Computed values

| Formula | System | Theory | Remark | Activation energy from the adsorbed state [eV] | ΔE‡ relative to the separated reactants [eV] |
|---|---|---|---|---|---|
| OCH<sub>3</sub>-terminated α-cristobalite SiO<sub>2</sub>(101) (4.9 OCH<sub>3</sub>/nm²) | reaction OMe* + BuSH → SBu* + MeOH (BuSH = butanethiol), 1.63 nm² cell | rev-vdW-DF2//r2SCAN+rVV10 | r2SCAN+rVV10 missed its lab check on barriers | 1.84 | 1.43 |